First-principles data

According to r²SCAN+rVV10, an orthorhombic (Pca2_1) Hf₀.₅Zr₀.₅O₂(001) ferroelectric capacitor with Ta-terminated TaN(111) electrodes at zero bias (8 cation planes thick, ordered alloy, rock-salt TaN strained to fit the film, abrupt single-domain model, polarization counted from cubic fluorite, polarized from bottom to top, with one O vacancy in the outermost layer at the bottom interface, one per 79 Å², neutral cell) (remark: not checked against measurements; an electrode reconstructed; includes a change in the film far from the defect; includes the electrode's rearranging) has a vacancy formation energy (relative to O2 at 0 K, uncorrected) of 5.10 eV.